According to r²SCAN+rVV10, BaZnB2O5 [C2, #5] (remark: without LO-TO splitting) has a highest phonon wavenumber at q = 0 (without LO–TO splitting) of 1351 cm^-1.

At the DFT (r2SCAN) level, RbB5C [Pm, #6] (remark: without LO-TO splitting) shows a highest phonon wavenumber at q = 0 (without LO–TO splitting) of 1185 cm^-1.

At the DFT (r2SCAN) level, potassium strontium carbonate fluoride (KSr(CO3)F) [P-6m2, #187] (remark: without LO-TO splitting) shows a highest phonon wavenumber at q = 0 (without LO–TO splitting) of 1441 cm^-1.

At the DFT (r2SCAN) level, Na2(NO2)(NO3) [P1, #1] (remark: without LO-TO splitting) shows a highest phonon wavenumber at q = 0 (without LO–TO splitting) of 1396 cm^-1.